First-principles data

Formula & Symmetry & Case & Method & Remark & Result \\
\hline
Pd$_{3}$SrO$_{4}$ & Pm$\bar{3}$n & after r2SCAN structural relaxation & r2SCAN with spin–orbit coupling + Boltzmann transport with a constant mean free path & the same calculation in r2SCAN missed its lab check; it has a gap, or nearly one, in some functional, so may be no metal & initial slope dρ_H/dB of the ordinary Hall resistivity at 295 K (negative if electron-like) -6.15 ×10⁻¹⁰ m³/C \\
gas-phase dissociation SiMe(OH)⁺ → Si(OH) + CH3⁺ & - & - & ωB97M-V//ωB97X-D3(BJ) & not checked against measurements & dissociation energy at 0 K 4.80 eV \\
clean W(110) single-crystal surface & - & ordered monolayer of the carboxylic acid C13H10O2 (R-COOH → RCOO* + ½ H2, R = biphenyl-4-yl), packing density 3.54 molecules/nm², 1 per supercell & r2SCAN+rVV10 on rev-vdW-DF2 geometries & not checked against measurements; a carboxylate has bent over, and binds through its carbon too & per-molecule reaction energy ΔE$_{r}$ (from the uncoated surface and gaseous reactant, ΔE$_{r}$ < 0 favorable) -2.94 eV \\
clean ($\bar{1}$11)-oriented monoclinic ZrO$_{2}$ surface & - & F atom (bonded to 2 Zr of the surface) of reacted NF3 (split into NO (with O from the slab, with no bond to the surface) and 3 × F (on Zr)), at a coverage of 0.75/nm² & r2SCAN ΔSCF on r2SCAN+rVV10 geometries & not checked against measurements; other products may be lower & F 1s XPS chemical shift referenced to the F atom bonded to N in the free NF$_{3}$ molecule -4.71 eV; F 1s binding-energy shift excluding final-state relaxation, relative to F bound to N in gaseous NF$_{3}$ -2.68 eV; final-state relaxation contribution to the F 1s chemical shift from fluorine bonded to nitrogen in the free NF$_{3}$ molecule -2.03 eV \\
diffusion of the interstitial H along the Σ19 (331)[1-10] symmetric tilt grain boundary in diamond-cubic Si & - & charge state +1 & DD-PBE0 & not checked against measurements; no finite-size charge correction & activation energy for migration along [1$\bar{1}$0] 0.68 eV; activation energy for migration along [11$\bar{6}$] 0.86 eV; lowest activation energy for migration along the boundary minus that in the bulk 0.23 eV \\
the reaction CH3O* → HCHO* + H* on Si-terminated C49-TiSi2(021) (axes a < c < b) & - & - & r2SCAN+rVV10//rev-vdW-DF2 & the same calculation in rev-vdW-DF2 missed its lab check & activation energy from the adsorbed reactant 1.79 eV \\
Al$_{3}$Pt$_{2}$ & P$\bar{3}$m1 & off-center substitutional C at the Pt site & PBEsol & not checked against measurements & formation energy relative to the most stable C site in the extreme Pt-rich limit, where a native defect has zero formation energy 0.70 eV; formation energy relative to the most stable C site in the extreme Al-rich limit, where a native defect has zero formation energy 0.00 eV; formation energy relative to the most stable C site, at the midpoint of the chemical potential range 0.00 eV \\
H interstitial in amorphous In-Ga-Zn-O (In:Ga:Zn = 1:1:2) & - & - & HISS & a learned potential made the glass; leaves out levels buried in the valence band & σ$_{sites}$ of the occupied KS H level, charge -1 0.26 eV \\
CuAl$_{2}$ (copper dialuminide) & I4/mcm & randomly distributed N interstitials, c = 6.2/100 per lattice site & PBEsol & - & typical N–N nearest-neighbor distance 4.70 Å; typical nearest-neighbor distance from N to Cu 3.09 Å; typical nearest-neighbor distance from N to Al 1.88 Å; typical Cu–Cu nearest-neighbor distance 2.38 Å; typical nearest-neighbor distance from Cu to Al 2.52 Å; typical Al–Al nearest-neighbor distance 2.71 Å \\
isolated neutral F–Na diatomic system & - & lowest-lying state found, taken as positive with the positive pole at Na & scalar-relativistic r2SCAN & - & electric dipole moment at an internuclear distance of 0.1 Å 1.73 D; electric dipole moment at an internuclear distance of 0.125 Å 1.06 D; electric dipole moment at an internuclear distance of 0.15 Å -0.40 D; electric dipole moment at an internuclear distance of 0.2 Å -0.63 D; electric dipole moment at an internuclear distance of 0.25 Å -0.68 D; electric dipole moment at an internuclear distance of 0.3 Å -0.49 D \\
amorphous multicomponent oxide with In, Ga and Zn cations in a mole ratio of 1:4:1 & - & Ga atom (neighbours O at 1.90, 1.93, 1.93, 1.98 and 2.02 Å; nearest metal Ga at 2.97 Å; 3.43 Å from the defect) at interstitial H (charge 0; as H on metal; nearest metals Zn at 2.0 Å, Ga at 2.1 Å, Ga at 2.6 Å, Ga at 2.9 Å and Ga at 3.2 Å) & HSE06 on r2SCAN geometries & a learned potential made the glass; this form is never the stable one in HSE06 & integrated s spin density within the atom's PAW sphere -0.001 electrons; spin-up minus spin-down p occupancy of the atom's PAW sphere -0.001 electrons; n$_{d}$↑ − n$_{d}$↓ in the atom's PAW sphere 0.000 electrons \\
neutral gas-phase Sb atom & - & lowest-energy UKS solution found & scalar-relativistic r2SCAN & - & net number of unpaired spins 3; highest occupied orbital energy -5.83 eV \\
SiH$_{4}$ on Ge(100)-(2×1) bearing an OH–H pair on every dimer in the same-side (non-alternating) arrangement along the row & - & molecular adsorption, coverage 0.78 nm⁻² & RPA@PBEsol//r2SCAN+rVV10 & not checked against measurements & adsorption energy E$_{ads}$ (negative = exothermic) -0.23 eV \\
B-Nb2O5 & C2/c & Y on Nb's site, in the growth that favours it most, with chemical potentials relative to the elements of -9.03 eV for Y and -7.36 eV for Nb & r2SCAN with HSE06 band edges & not checked against measurements & formation energy E$_{f}$ of the defect with charge -2 for a Fermi level at the top of the valence band 6.69 eV; defect formation energy at mid-gap 2.63 eV \\
low-density amorphous structure of InGaZnO$_{4}$ at 4.75 grams per cubic centimetre & - & In atom (with a share of the trapped electrons; neighbours O at 2.09, 2.18, 2.26 and 2.38 Å; nearest metal In at 2.84 Å; 1.64 Å from the defect) at an O vacancy holding one H (charge -1; as H on metal; the missing O was bonded to 3 In; nearest metals In at 1.6 Å, In at 1.9 Å, In at 2.1 Å, Zn at 3.0 Å and Zn at 3.3 Å) & HSE06 on r2SCAN geometries & such values missed their lab check, which had only other elements; a learned potential made the glass; it may ionize in a larger cell; metals trap two of the electrons, and in HSE06 such forms are almost never as stable as charge +1; the sign means little, as η is near 1 & ¹¹⁵In quadrupolar coupling constant C_Q 268 MHz; EFG asymmetry parameter η 0.92 \\
substitutional Gd_Hf defect at the (010) 180° domain wall of Pca2_1 Hf$_{0.5}$Zr$_{0.5}$O$_{2}$ & - & opposite sign of tetragonal distortion in the two domains, no polar-layer offset, local Pbca structure, cations layered along [001], defect of charge -1 at fractional coordinates (0, 0, 0) of the paraelectric parent, wall area 53 Å² per defect, oxygen crosses the cation plane as the wall moves & r2SCAN on r2SCAN+rVV10 geometries & not checked against measurements; uncorrected for its images' field, which can attract the wall & activation energy for the domain wall to step through the defect (easier direction) 0.859 eV; E$_{a}$ for the wall step through the defect, harder direction 0.907 eV; overall barrier to wall passage through the defect, lower-barrier direction 0.859 eV; overall barrier to wall passage through the defect, higher-barrier direction 0.907 eV \\